DFT results

r²SCAN+rVV10 run on Al2HgCaBr8 [#148] finished: energy spacing of the two uppermost valence bands = 1.16 eV
r2SCAN meta-GGA run on wurtzite-derived Mg2PN3 finished: energy spacing of the two uppermost valence bands = 0.00 eV
r²SCAN+rVV10 run on C2H6Br3InSe [#62] finished: energy spacing of the two uppermost valence bands = 0.00 eV
r²SCAN+rVV10 run on AuCsSe3 [#15] finished: energy spacing of the two uppermost valence bands = 0.10 eV